Computed values

| compound | symmetry | system | method | remark | result | expt. |
|---|---|---|---|---|---|---|
| cubic CdNa | #227 | - | r2SCAN | - | net magnetization 0.00 μB per atom | - |
| Bi4Te2Se | R-3m | - | LDA | - | elastic shear modulus 25 GPa; Young's modulus of elasticity 64 GPa | - |
| hexagonal MgTlY | #194 | - | r2SCAN | - | bulk modulus K 57 GPa | - |
| monoclinic C₃NbTi₅ | #12 | - | r2SCAN | - | elastic shear modulus 67 GPa; Young's modulus of elasticity 174 GPa | - |
| orthorhombic Co₂Y₂Zn | #71 | wavelength: 555, thickness: 200 | PBEsol, for the best-conducting or the mean polarisation | above a zero of ε1 at 0.47 eV that is too damped to count | lowest plasmon energy (best-conducting or mean polarization) 12.99 eV | - |
| Pd2Te3 | R-3m | - | r²SCAN+rVV10 | - | net magnetization 0.00 μB per atom | - |
| tetragonal SiTi₂ | #140 | - | r2SCAN | - | degree of cancellation of the positive thermal expansivity contribution by negative-γ phonon modes at T = 300 K (r2SCAN meta-GGA) 0.00 %; mean linear thermal expansion coefficient at 300 K within the full quasi-harmonic approximation (r2SCAN) 7.8 ×10⁻⁶ K⁻¹; absolute difference between the r2SCAN mean linear thermal expansion coefficient at 300 K and 21 × 10⁻⁶/K 13.5 ×10⁻⁶ K⁻¹ | - |
| monoclinic CoGeNa₂O₄ | #7 | - | r²SCAN+U | - | heat of formation -1.84 eV per atom | - |
| Dion–Jacobson LaO₇RbTa₂(001) | - | - | r2SCAN | - | surface formation energy 0.27 J m⁻² | - |
| chalcopyrite CuGaTe₂ | - | - | TASK | - | calculated band-gap energy 1.11 eV | band gap 1.24 eV (300 K, p-type) |
| BeSnSb2 | I-42d | - | r²SCAN+rVV10 | - | net magnetization 0.00 μB per atom | - |
| orthorhombic Cd₃STe₂ | #36 | temperature: 300 | HSE06 | - | lattice thermal conductivity along the c axis at 300 K (BTE, HSE06) 4.68 W/(m·K) | - |
| tetragonal Ca₄MnTe₅ | #82 | - | r²SCAN+rVV10 | - | piezoelectric charge coefficient d_33 along the direction of its maximum 18.94 pC/N; highest longitudinal piezoelectric stress constant 0.26 C m⁻²; largest thin-film transverse piezoelectric coefficient e31,f 0.31 C m⁻²; hydrostatic piezoelectric coefficient d_h 0.0 pC/N; largest shear piezoelectric strain constant 35.5 pC/N | - |
| hexagonal CSb₃Zr₅ | #193 | - | r2SCAN | - | ρ 7.70 g cm⁻³; formation energy with respect to competing phases -10 meV per atom; cohesive energy 5.72 eV per atom; density of states at the Fermi level 0.69 per eV per atom | - |
| monoclinic AlCo₄Fe | #12 | - | r2SCAN | - | volume 11.4 A^3/atom | - |
| orthorhombic TaW₂(010) | #69 | - | r²SCAN+rVV10 | - | surface formation energy 3.56 J m⁻² | - |